compound & symmetry & method & result & experimental value \\
\hline
SbTeCl & P3m1 & an independent-particle absorption spectrum (r²SCAN+rVV10, shifted to HSE06's gap) & theoretical maximum solar cell efficiency for a film 100 nm thick 14.8 %; double refraction for 589 nm light 0.779; optical constant n at 589 nm 4.07; calculated blueshift of the optical absorption onset from the electronic band gap 0.39 eV & - \\
Nb$_{2}$Ni$_{3}$S$_{8}$ & No. 55 & r²SCAN with independent particles and HSE06's gap & theoretical maximum solar cell efficiency for a film 100 nm thick 20.5 % & - \\
AsTeI & No. 160 & an independent-particle absorption spectrum (r²SCAN+rVV10, shifted to HSE06's gap) & theoretical maximum solar cell efficiency for a film 100 nm thick 25.3 %; double refraction for 589 nm light 0.958; optical constant n at 589 nm 4.80; calculated blueshift of the optical absorption onset from the electronic band gap 0.17 eV & - \\
LiAlGe$_{2}$As$_{4}$ & No. 82 & an independent-particle absorption spectrum (r²SCAN+rVV10, shifted to HSE06's gap) & theoretical maximum solar cell efficiency for a film 100 nm thick 17.0 %; double refraction for 589 nm light 0.072; optical constant n at 589 nm 3.95; calculated blueshift of the optical absorption onset from the electronic band gap 0.25 eV & - \\
As$_{2}$Se$_{3}$ & No. 166 & an independent-particle absorption spectrum (r²SCAN+rVV10, shifted to HSE06's gap) & theoretical maximum solar cell efficiency for a film 100 nm thick 21.2 %; double refraction for 589 nm light 0.007; optical constant n at 589 nm 6.03; calculated blueshift of the optical absorption onset from the electronic band gap 0.17 eV & As2Se3 (amorphous, glass): refractive index = 2.93 (at 1000 nm) \\
InSb$_{2}$S$_{4}$Cl & No. 12 & an independent-particle absorption spectrum (r²SCAN+rVV10, shifted to HSE06's gap) & theoretical maximum solar cell efficiency for a film 100 nm thick 8.8 %; double refraction for 589 nm light 0.293; optical constant n at 589 nm 3.47; calculated blueshift of the optical absorption onset from the electronic band gap 0.38 eV & - \\
NaBaP & P4/nmm & an independent-particle absorption spectrum (r²SCAN+rVV10, shifted to HSE06's gap) & theoretical maximum solar cell efficiency for a film 100 nm thick 18.4 %; double refraction for 589 nm light 0.289; optical constant n at 589 nm 2.94; calculated blueshift of the optical absorption onset from the electronic band gap 0.11 eV & - \\
NaBaAs & P-62m & r²SCAN with independent particles and HSE06's gap & theoretical maximum solar cell efficiency for a film 100 nm thick 18.3 % & - \\